Simulation summary

Crystal; Space group; System; Theory; Result
Co2Fe7(01-11); No. 164; -; r²SCAN; E_surf 2.78 J m⁻²
molybdenum pentoxide; No. 82; -; r²SCAN; bulk modulus K 170 GPa
Nb3W5; No. 229; -; r²SCAN; "shear elastic modulus 103 GPa; E-modulus 273 GPa"
Cd5HgO6; No. 12; -; r²SCANh; formation enthalpy -1.07 eV per atom
La7Cu16ScO32; C2; (100) surface; r²SCAN; VBM depth below vacuum 4.60 eV
Y4N2Se2S; C2/m; -; r²SCAN; magnetization M 0.00 μB per atom
In3Pd12Ta(001); No. 123; -; r²SCAN; E_surf 1.36 J m⁻²
LiNi4O5; No. 87; -; r²SCAN; "calculated density 6.13 g/cm³; ΔE vs. competing phases 29 meV atom⁻¹; cohesive energy 4.74 eV per atom; total density of states (TDOS) at E_F 0.29 per eV per atom"